{"compound": "NaLiSe", "space_group": "F-43m, cubic", "method": "DFT (PBE)", "energy of mixing from Li2Se and Na2Se in the Fm-3m structure [meV/atom]": 59.99}